Simulation summary

At the r²SCAN level, Ru at the Σ17 (410)[001] symmetric tilt grain boundary in fcc Cu (one solute atom per 0.79 nm²) (remark: not checked against measurements) shows a free-surface segregation energy from a substitutional site in bulk Cu (negative if bound) (solute left where the cleavage finds it) of 0.54 eV.